DFT results

Task: estimate the HSE06 ΔSCF on HSE06+D3(BJ) geometries result for a Mo atom (bonded to 1 F at 2.20 Å and 5 S at 2.37 to 2.39 Å; bonded to the added F; 3.1 Å into the monolayer MoS2 from the other interface) at an S vacancy with added 2 F (charge 0; 0.8 Å into the monolayer MoS2 from the interface) in a stack of a-SiO2/1L-MoS2 heterostructure (remark: atoms' shifts narrowly missed their lab check; one small model of the interface).
Answer: core-level Mo 3d binding-energy shift (relative to the mean line inside the monolayer MoS2 without the defect) 0.43 eV